Computed values

Calculations on rutile TiO2 with 1 Lu for Ti and 1 Ta for Ti in 8 formula units (lowest arrangement found, stress-free, space group Cm, the ideal rutile cell's axes a ≤ b) with PBEsol on r2SCAN+rVV10 geometries (remark: not checked against measurements) yield a mean Z*aa(Ti) of 5.85 e, a site-averaged b-axis Born effective charge of titanium of 5.85 e, an average Born effective charge of Ti along the c axis of 6.93 e, a mean Z*aa(Lu) of 4.24 e, a site-averaged b-axis Born effective charge of lutetium of 4.24 e and an average Born effective charge of Lu along the c axis of 5.20 e.
Calculations on TiO2 anatase ((001) film coherently strained by +1% in plane, I41/amd, crystal frame of undistorted anatase with a ≤ b) with PBEsol on r2SCAN+rVV10 geometries (remark: not checked against measurements) yield a mean Z*aa(Ti) of 6.53 e, a site-averaged b-axis Born effective charge of titanium of 6.53 e, an average Born effective charge of Ti along the c axis of 5.81 e, a mean Z*aa(O) of -3.27 e, a site-averaged b-axis Born effective charge of oxygen of -3.27 e and an average Born effective charge of O along the c axis of -2.91 e.
With PBEsol on r2SCAN+rVV10 geometries, we obtain for a rutile TiO2 supercell (8 formula units) with 1 Sn substituting for Ti (commensurately strained (110) film on RuO2, C2/m structure, indexed on the ideal rutile cell with a ≤ b) (remark: not checked against measurements) a mean Z*aa(Ti) of 6.20 e, a site-averaged b-axis Born effective charge of titanium of 6.20 e, an average Born effective charge of Ti along the c axis of 7.26 e, a mean Z*aa(Sn) of 4.83 e, a site-averaged b-axis Born effective charge of tin of 4.83 e and an average Born effective charge of Sn along the c axis of 5.26 e.
With PBEsol on r2SCAN+rVV10 geometries, we obtain for anatase TiO2 with 2 In for Ti and 2 F for O in 8 formula units (lowest arrangement found, stress-free, space group P-421m, the ideal anatase cell's axes a ≤ b) (remark: not checked against measurements) a mean Z*aa(Ti) of 6.31 e, a site-averaged b-axis Born effective charge of titanium of 6.31 e, an average Born effective charge of Ti along the c axis of 5.58 e, a mean Z*aa(In) of 3.18 e, a site-averaged b-axis Born effective charge of indium of 3.18 e and an average Born effective charge of In along the c axis of 4.12 e.
Calculations on rutile TiO2 with 1 La for Ti and 1 F for O in 16 formula units (lowest arrangement found, stress-free, space group Cm, the ideal rutile cell's axes a ≤ b) with PBEsol on r2SCAN+rVV10 geometries (remark: not checked against measurements; the rutile cell is partly reconstructed; the rutile cell can't hold a distortion that may lower it) yield a mean Z*aa(Ti) of 5.80 e, a site-averaged b-axis Born effective charge of titanium of 5.87 e, an average Born effective charge of Ti along the c axis of 7.00 e, a mean Z*aa(La) of 3.98 e, a site-averaged b-axis Born effective charge of lanthanum of 4.38 e and an average Born effective charge of La along the c axis of 5.52 e.
Calculations on Ruddlesden-Popper Sr2TiO4 with 1 Pb for Sr in 4 formula units (stress-free, space group Cm, the ideal Ruddlesden-Popper cell's axes a ≤ b) with PBEsol on r2SCAN+rVV10 geometries (remark: not checked against measurements) yield a mean Z*aa(Ti) of 7.05 e, a site-averaged b-axis Born effective charge of titanium of 6.95 e, an average Born effective charge of Ti along the c axis of 5.19 e, a mean Z*aa(O) of -3.02 e, a site-averaged b-axis Born effective charge of oxygen of -2.99 e and an average Born effective charge of O along the c axis of -2.72 e.
Calculations on a rutile TiO2 supercell (8 formula units) with 1 Si substituting for Ti (C2 phase, (001) thin film with +2% in-plane biaxial strain, axes as in undistorted rutile, a ≤ b) with PBEsol on r2SCAN+rVV10 geometries (remark: not checked against measurements) yield a mean Z*aa(Ti) of 5.53 e, a site-averaged b-axis Born effective charge of titanium of 5.53 e, an average Born effective charge of Ti along the c axis of 7.20 e, a mean Z*aa(Si) of 4.51 e, a site-averaged b-axis Born effective charge of silicon of 4.51 e and an average Born effective charge of Si along the c axis of 5.42 e.
With PBEsol on r2SCAN+rVV10 geometries, we obtain for a (001)-oriented TiO2/GeO2 superlattice in the rutile structure (1 and 1 cation planes in turn, stress-free, space group Cmmm, the ideal rutile cell's axes a ≤ b) (remark: not checked against measurements) a mean Z*aa(Ti) of 4.86 e, a site-averaged b-axis Born effective charge of titanium of 4.86 e, an average Born effective charge of Ti along the c axis of 7.57 e, a mean Z*aa(Ge) of 5.14 e, a site-averaged b-axis Born effective charge of germanium of 5.14 e and an average Born effective charge of Ge along the c axis of 4.45 e.